CaMnRhP2 (space group I-4m2), +0.5% uniaxial strain along [100] by r²SCAN → lowest optical phonon at the zone centre (negative if imaginary) 171.5 cm⁻¹
SrNiSi (space group No. 129), +0.5% biaxial strain in the (001) plane by PBEsol+DMFT → largest lasting moment of a d shell in the paramagnet 0.058 μB, largest instantaneous moment of a d shell 0.976 μB, mass enhancement of the quasiparticles 1.108
Ti<sub>2</sub>Fe<sub>3</sub>P<sub>2</sub> (space group No. 160) by PBEsol+U → lowest optical phonon at the zone centre (negative if imaginary) 201.2 cm⁻¹
Ta4NbN5 (space group P-6m2) by r2SCAN+SOC → volume 10.8 Å³ per atom
TiSiC<sub>2</sub> (space group No. 156) by r²SCAN → volume 11.7 Å³ per atom
La<sub>2</sub>CdPbO<sub>4</sub>Br<sub>2</sub> (space group No. 38) by SG4 → mean electronic relative permittivity 4.702, long-wavelength refractive index (mean over directions) 2.168
Nb<sub>3</sub>VAu<sub>2</sub> (space group No. 1) by r2SCAN+D3(BJ)-ATM+SOC → density of states within about 0.4 eV of the Fermi level 0.897 states/eV per atom
N2S3O (space group Cc) by r2SCAN+D3(BJ) → calculated smallest direct gap 2.434 eV
MgRuSn2O6 (space group C2/m) by GGA-PBEsol (remark: without LO-TO splitting) → top optical phonon 618 cm⁻¹
Li<sub>2</sub>H<sub>6</sub>S<sub>3</sub>O (space group No. 8) by rVV10 → energy of formation -0.68 eV per atom
CsNaOsO<sub>4</sub> (space group No. 82) by SCAN+rVV10 → calculated band gap 1.43 eV
NbRuPtPd (space group Pmmm) by GGA-PBEsol (remark: doubtful: differences from other cells or methods may come from unequal k-meshes, smearings or other settings) → lowest optical phonon at the zone centre (negative if imaginary) 118.2 cm⁻¹
Cs<sub>4</sub>BaSr<sub>3</sub>Bi<sub>4</sub> (space group No. 121), +1.6% biaxial strain in the (001) plane, other dimensions held by HSE (remark: without LO-TO splitting) → top optical phonon 128 cm⁻¹
LiAlI<sub>4</sub> (lithium tetraiodoaluminate) (space group No. 82) by GGA-PBEsol → energy of formation -1.06 eV per atom
Ba<sub>3</sub>Ti<sub>2</sub>SnO<sub>9</sub> (space group No. 164) by BLYP → calculated band gap 2.51 eV
TaNb2SiC4 (space group P3m1) by BEEF-vdW → density of states within about 0.2 eV of the Fermi level 0.508 states/eV per atom
ZrPt2In (space group Fm-3m) by mBEEF → volume 17.7 Å³ per atom
La<sub>4</sub>TeSe<sub>3</sub>S<sub>2</sub> (space group No. 6) by r2SCAN+D3(BJ) → energy of formation -2.16 eV per atom
Mo2RuIr5Al4 (space group I4/mmm), +0.8% uniaxial strain along [100] by PET-MAD-S 1.6 (machine-learned potential) (remark: without LO-TO splitting) → top optical phonon 390 cm⁻¹
Rb<sub>2</sub>TeCl<sub>4</sub>I<sub>2</sub> (space group No. 87) by LAK → hole mass (harmonic mean over directions) 1.362 m_e
NaTbO<sub>2</sub> (space group No. 141) by PET-OMat-S (machine-learned potential) → volume 14.1 Å³ per atom
Ta<sub>5</sub>W<sub>3</sub> (space group No. 65) by rSCAN → density of states within about 0.2 eV of the Fermi level 0.872 states/eV per atom
TiMoRu3Ir3 (space group P4mm) by HSE → calculated band gap 0.00 eV
Y<sub>3</sub>Ag<sub>4</sub>InSe<sub>8</sub> (space group No. 12) by MACE-MPA-0 (machine-learned potential) → energy of formation -0.94 eV per atom
BiSb3 (space group R-3m) by GGA-PBEsol → volume 31.4 Å³ per atom
Ti<sub>3</sub>InC (space group No. 65) by r²SCAN → density of states within about 0.2 eV of the Fermi level 0.546 states/eV per atom
Ti<sub>2</sub>Ni<sub>3</sub> (space group No. 12) by SevenNet-l3i5 (machine-learned potential) → shear modulus (Hill average) 51.51 GPa, Young's modulus (Hill average) 142.6 GPa, Poisson's ratio (Hill average) 0.385, longitudinal speed of sound in a polycrystal 6.247 km/s, transverse speed of sound in a polycrystal 2.706 km/s, elastic Debye temperature 388.7 K
SrPtGe<sub>3</sub> (space group No. 107), +3.6% uniaxial strain along [001] by HSE → density of states within about 0.2 eV of the Fermi level 0.256 states/eV per atom, energy relative to the unstrained cell 7.613 meV/atom, uniaxial stress, positive in tension 3.377 GPa
OsGaCl<sub>6</sub> (space group No. 166) by r²SCAN (remark: not the ground state; doubtful: two programs disagree under PBEsol) → lattice constant a 12.20 Å
ZrNiCuAl (space group No. 216), +1.5% biaxial strain in the (001) plane, other dimensions held by MS-PBEl → density of states within about 0.2 eV of the Fermi level 0.458 states/eV per atom, mean Fermi velocity 3.850 10⁵ m/s, energy relative to the unstrained cell 5.568 meV/atom, mean in-plane stress, positive in tension 4.446 GPa
HfSiO<sub>4</sub> (hafnium silicate) (space group No. 141), +1% biaxial strain in the (100) plane by r²SCAN → calculated band gap 5.92 eV [expt.: unstrained HfSiO4 (amorphous): band gap 6.0 eV]
PtCoSi (space group F-43m) by HSE → energy of formation -0.44 eV per atom